Computed values

InZnVF6 (indium zinc vanadium fluoride) [P312], (11-20)-oriented surface, 5.3 Å thick layer by hybrid DFT (HSE06) => electron affinity (EA) 2.52 eV
Ga3AlN2As2 [Cm], (010) surface, 7.1 Å film by HISS+SOC (remark: doubtful: this k-mesh is coarse for a metal) => electron affinity (EA) 3.72 eV
RhSrO6I(11-20) surface [P312], 5.2 Å thick layer by DFT (r2SCAN) => electron affinity (EA) 4.68 eV
Ti2GeO6(001) surface [C2/c], 10.1 Å thick layer by SG4 => electron affinity (EA) 4.43 eV